First-principles data

rev-vdW-DF2 run on α-Al₂O₃(0001) (hydroxylated, bridging OH: 15.3 nm⁻²), band of the O-H stretch of weakly hydrogen-bonded OH bonded to two Al (the lower in wavenumber of 2 such; one mode per cell) at the reacting site before the step O-SiMe3* + ZnEt2 → O-ZnEt* + SiMe3Et (earlier: SiMe3(NMe2) binds at O-H and loses NMe2 as HNMe2), cell area 1.4 nm² (remark: not checked against measurements) finished: infrared intensity (per cell, field normal to the surface) = 4.7 km/mol
PBEsol on HSE06 geometries run on zinc-blende Si₀.₅Ge₀.₅, Ag-for-Si substitution (AgSi), an ordered alloy, charge -1, spin 1, about C3v symmetry, nucleus: Ge with 4 Si at 2.40 to 2.41 Å, 6.05 Å from the atom with the most spin, mean of 6 alike (remark: the ground state is unsure) finished: net spin on the atom (in its Voronoi cell) = 0.031 electrons
DFT (r2SCAN) run on amorphous indium-gallium oxide (1:5 In:Ga), Ga atom (with a share of the trapped electrons; neighbours O at 1.87, 1.88 and 1.92 Å; nearest metal Ga at 2.41 Å; 2.88 Å from the defect) at interstitial H (charge -1; as a hydroxyl; nearest metals Ga at 2.6 Å, Ga at 2.7 Å, Ga at 2.8 Å, Ga at 2.9 Å and Ga at 3.0 Å) (remark: such values missed their lab check; a learned potential made the glass; metals trap two of the electrons, and in HSE06 such forms are almost never as stable as charge +1; includes a lasting rearrangement of the glass) finished: quadrupole coupling C_Q of ⁷¹Ga = -21.5 MHz, field-gradient asymmetry η = 0.58
one-shot HSE06 on r2SCAN+rVV10 orbitals and geometries run on 6-cation-layer rutile (P42/mnm) TiO₂(110) slab in vacuum, 2×1 supercell, non-passivated, 1 Ca_Ti and 1 V_O in each 38 Å² cell, dopants placed in the outermost cation layer (remark: the same calculation in r2SCAN+rVV10 missed its lab check) finished: segregation energy from the film's middle (negative if favorable) = -1.423 eV per Ca
PBEsol ΔSCF on r2SCAN geometries run on ordered Hf₀.₅Zr₀.₅O₂ (space group Pc, No. 7), Sr-for-Hf substitution (SrHf), polar orthorhombic phase, Hf and Zr in alternate (001) planes, charge 0, atom: O with 1 O at 1.49 Å, 1 Hf at 2.13 Å, 1 Zr at 2.19 Å and 1 Sr at 2.61 Å, 2.6 Å from the defect (remark: such values missed their lab check; less sure, as charge may have moved towards the hole) finished: core-level O 1s binding-energy shift (relative to the same site in the perfect crystal) = 2.88 eV, core-level O 1s binding-energy shift (relative to the mean over O's sites in the perfect crystal) = 2.65 eV
r2SCAN+rVV10 run on uncovered AlN (101̄0) crystal face, etch step *Al + *NH2 + HF(g) → *Al-F + NH3(g) (HF turning NH2 into NH3; once the site has reacted with 2 HF), 0.93 nm² surface cell finished: highest occupied level of the slab (before the step, relative to vacuum) = -6.66 eV, lowest unoccupied level of the slab (before the step, relative to vacuum) = -3.46 eV, highest occupied level of the slab (after the step, with any gaseous product gone, relative to vacuum) = -7.04 eV, lowest unoccupied level of the slab (after the step, with any gaseous product gone, relative to vacuum) = -3.83 eV
HSE06 on r2SCAN geometries run on As1 Ga1 (space group F4̄3m, No. 216), As-core undissociated 60° dislocation with Zn on the Ga site,, Burgers vector 1/2⟨110⟩, line along ⟨110⟩, glide plane (111), core structure: glide set, with a 5/7 ring and a single period, one defect per 16.0 Å of line (remark: not checked against measurements) finished: most stable charge state (at the core, Fermi level at mid-gap) = -1 e, most stable charge state (in the bulk, Fermi level at mid-gap) = -1 e
HSE06 on r2SCAN geometries run on amorphous indium-gallium oxide (2:1 In:Ga), O atom (bonded to 3 In and 1 Ga; 2.99 Å from the defect) at an O vacancy holding one H (charge +1; as H on metal; the missing O was bonded to 2 In and 2 Ga; nearest metals Ga at 2.0 Å, In at 2.0 Å, In at 2.2 Å, Ga at 2.5 Å and Ga at 3.7 Å) (remark: such values missed their lab check; a learned potential made the glass) finished: quadrupole coupling C_Q of ¹⁷O = 1.99 MHz
rev-vdW-DF2 run on surface-bound AlCl on aluminum-terminated Ni₂Al₃(101̄1) (remark: this method missed its lab check) finished: adsorption energy (negative if bound) = -2.21 eV, formation energy (against Al(s), HCl(g) and H2(g)) = -1.83 eV
PBE0-D3(BJ)/SMD//B3LYP-D4 with 12 explicit outer waters run on [Hg(C₂H₃O₂)(H₂O)₃]⁺(aq) = [Hg(C₂H₃O₂)(OH)(H₂O)₂](aq) + H⁺(aq), ligand, in any protonation state: acetate (remark: the same calculation in ωB97M-V/SMD missed its lab check; the method's mean absolute error on like measurements is 2.2 log units; a structure keeps a stray imaginary mode) finished: pKa at 25 °C = 0.7
one-shot HSE06 on r2SCAN+rVV10 orbitals and geometries run on unsupported (101) nanosheet comprising 6 cationic layers of t-ZrO₂ (P42/nmc), indexed on a 3.6 × 3.6 × 5.2 Å cell, with 2 H2O taken up on each face, doped with 1 Si for Zr per 45 Å² cell, dopants in the second cation layer (remark: the same calculation in r2SCAN+rVV10 missed its lab check) finished: segregation energy from the film's middle (negative if favorable) = -0.527 eV per Si
HISS run on monoclinic Ga₂O₃, vacancy-Hf pair (VGa–HfGa), on Ga bonded to 4 O at 1.84 Å on average and Ga bonded to 4 O at 1.84 Å on average, magnetization 1 μB per cell at charge -1 and 0 μB per cell at charge -2, not the lowest-energy form at charge -2 (remark: it has rearranged away from the named sites; one charge is never the lowest (negative U); the host also self-traps holes; such barriers missed their lab check, and real ones can be far lower) finished: Marcus capture barrier (hole capture at charge -2) = 0.37 eV
DFT (r2SCAN) run on interstitial H in amorphous In-Hf-Zn oxide (In:Hf:Zn = 3:1:2), charge +1, as a hydroxyl whose O is bonded to Hf at 2.10 Å, In at 2.32 Å, In at 2.38 Å, with the next O 1.54 Å from H (remark: a learned potential made the glass; this method's wavenumbers just missed their lab check) finished: harmonic O-H stretch wavenumber = 2778 cm-1, O-H bond length = 1.009 Å, Bader charge of H = 0.61 e
HSE06-D3(BJ)//r2SCAN+rVV10 run on hydroxylated MgO(111), 13.1 bridging OH/nm², reaction OH* + MeSO3H → O3SMe* + H2O (surface group's replacement), 0.91 nm² surface cell (remark: not checked against measurements; a higher saddle may lie on the way; a lower path may exist; the saddle covers only a later part of the step; the saddle covers only part of the step; the saddle may be that of another motion) finished: reverse barrier (largest rise from a minimum to a saddle) = 1.02 eV
RPBE on rescaled r2SCAN geometries run on Pt (space group Fm3̄m, No. 225), vacancy-trapped bromine, vacancies in thermal equilibrium, Br₂ partial pressure of 1 bar, neglecting compound formation (remark: not checked against measurements; run without spin, though r2SCAN would give the crystal moments) finished: log10 of the solubility in Br atoms per host atom (100 °C) = -43.3, log10 of the solubility in Br atoms per host atom (400 °C) = -25.5, log10 of the solubility in Br atoms per host atom (800 °C) = -17.1
r2SCAN with HSE06 band edges run on Dy2O3 (dysprosium oxide) (space group Ia-3, No. 206), Au substituting for Dy, 24d Wyckoff site with 6 oxygen neighbors, average site–O distance 2.28 Å (remark: spin-orbit coupling matters here, and is left out; less sure for a partly filled d or f shell; may be too deep; the host's gap may be too narrow) finished: transition level above valence band (0/-2) = 2.74 eV, transition level below conduction band (0/-2) = 2.71 eV
HSE06-D3(BJ)//r2SCAN+rVV10 run on H-covered Ge(001)-2×1, reaction Si2H6(g) + H* → SiH3* + SiH4(g) (exchange with a surface group; the molecule's Si atom gives one of its own H atoms to the leaving group, and takes the surface's) at a surface Sn atom next to Ge, 2.56 nm² cell (remark: not checked against measurements) finished: activation barrier (from the adsorbed state) = 1.91 eV, transition-state energy (relative to the separated reactants) = 1.37 eV, reverse barrier (from the adsorbed products) = 2.17 eV, overall barrier (largest rise from any state to a later one, desorption included) = 1.91 eV
CCSD(T)//ωB97X-D3(BJ) run on the gas-phase dissociative ionization e⁻ + SnCl4(OH2) → SnCl3(OH2) + Cl⁺ + 2 e⁻ (remark: not checked against measurements) finished: thermochemical threshold energy at 0 K = 16.41 eV
DFT (r2SCAN) run on C1 N4 Si2 (space group Aea2, No. 41), S-for-N substitution (SN), 8b site, CN = 1 (C), d_avg = 1.21 Å finished: Bader charge of the S atom (defect charge -1) = -0.73 e, Bader charge of the S atom (defect charge -2) = -0.84 e
HSE06 (relaxed in HSE06) run on F interstitial in amorphous In-Ga-Zn-O (In:Ga:Zn = 1:3:6) (remark: a learned potential made the glass; not checked against measurements; a lower hop is often missed; one hop doesn't show how mobile it is) finished: standard deviation over sites of the lowest single-hop barrier (charge -1, F moves to another place) = 0.46 eV
r2SCAN+rVV10 run on WCl₅/In₀.₅Ga₀.₅As(110), clean surface, molecular adsorption, coverage 0.69 nm⁻² (remark: this method missed its lab check; the gap nearly closes, so it's sensitive to the cell and method; the alloy is an ordered stand-in) finished: adsorption energy (negative if bound) = -1.87 eV
LAK on r2SCAN geometries run on amorphous gallium-zinc oxide (5:1 Ga:Zn), H atom (neighbours Ga at 1.62 Å (which has 3 O), Zn at 1.79 Å (3 O); nearest O at 2.58 and 2.61 Å) at an O vacancy with one H 2.2 Å away (charge 0; as H on metal; the missing O was bonded to 2 Ga and 1 Zn; the metals nearest to the vacant site are Ga at 1.8 Å, Ga at 2.0 Å, Zn at 2.4 Å, Ga at 3.1 Å and Ga at 3.1 Å) (remark: a learned potential made the glass; this form is never the stable one in HSE06) finished: net s spin on the atom (in its PAW sphere) = 0.002 electrons
DFT (r2SCAN) run on zinc-blende GaSb (space group F-43m), vanadium (V, which isn't a vacancy) on Ga's site, net spin 2 μB at charge 0 and 3 μB at charge -1 (remark: one charge would lose its carrier to a band; from an extrapolated curve; such barriers missed their lab check, and real ones can be far lower) finished: classical capture barrier from the configuration-coordinate curves (hole capture at charge -1) = 0.38 eV
PW6B95-D3(BJ)//ωB97X-D3(BJ) run on the product complex of the gas-phase ligand exchange HfH3F + SiH4 → HfH4 + SiH3F, singlet (remark: not checked against measurements) finished: enthalpy at 298 K relative to the separated reactants = 63.3 kJ/mol